Simulation summary

formula & symmetry & theory & result \\
\hline
Zr4TiTe8 & C2/m & r2SCAN+rVV10 & states at the Fermi level per eV per atom of its element (Zr 4d) 0.79; states at the Fermi level per eV per atom of its element (Ti 3d) 1.26; states at the Fermi level per eV per atom of its element (Te 5s) 0.005; states at the Fermi level per eV per atom of its element (Te 5p) 0.10 \\
Mg$_6$RuGa$_2$ & P$\bar{6}$2m, hexagonal & r2SCAN & states at the Fermi level per eV per atom of its element (Ru 4d) 0.36; states at the Fermi level per eV per atom of its element (Ga 4s) 0.064; states at the Fermi level per eV per atom of its element (Ga 4p) 0.52 \\
Hf$_2$ZrSb & Cmcm, orthorhombic & r2SCAN & states at the Fermi level per eV per atom of its element (Hf 5d) 0.65; states at the Fermi level per eV per atom of its element (Zr 4d) 0.54; states at the Fermi level per eV per atom of its element (Sb 5s) 0.012; states at the Fermi level per eV per atom of its element (Sb 5p) 0.046 \\
TaMnRuAl & P4mm, tetragonal & r2SCAN & states at the Fermi level per eV per atom of its element (Ta 5d) 0.44; states at the Fermi level per eV per atom of its element (Mn 3d) 0.77; states at the Fermi level per eV per atom of its element (Ru 4d) 0.30; states at the Fermi level per eV per atom of its element (Al 3p) 0.076 \\
Sc2Fe5ZnB2 & P4/mbm & r2SCAN & states at the Fermi level per eV per atom of its element (Sc 3d) 0.25; states at the Fermi level per eV per atom of its element (Fe 3d) 0.68; states at the Fermi level per eV per atom of its element (Zn 3d) 0.011; states at the Fermi level per eV per atom of its element (B 2p) 0.17 \\
MgZrPt$_2$Zn$_2$ & P$\bar{3}$m1, trigonal & r2SCAN & states at the Fermi level per eV per atom of its element (Zr 4d) 1.29; states at the Fermi level per eV per atom of its element (Pt 5d) 0.26; states at the Fermi level per eV per atom of its element (Zn 3d) 0.011 \\
TaRuIrZn & F$\bar{4}$3m, cubic & r2SCAN & states at the Fermi level per eV per atom of its element (Ta 5d) 0.027; states at the Fermi level per eV per atom of its element (Ru 4d) 0.12; states at the Fermi level per eV per atom of its element (Ir 5d) 0.089; states at the Fermi level per eV per atom of its element (Zn 3d) 0.001 \\
AlTa$_2$Te$_4$ & P2$_1$/c, monoclinic & r2SCAN+rVV10 & states at the Fermi level per eV per atom of its element (Al 3p) 0.095; states at the Fermi level per eV per atom of its element (Ta 5d) 0.97; states at the Fermi level per eV per atom of its element (Te 5s) 0.010; states at the Fermi level per eV per atom of its element (Te 5p) 0.16 \\